1. InPdRhY in No. 216, (110) face, 4.7 Å film: DFT-HSE06 (remark: doubtful) E_vac − E_F 3.45 eV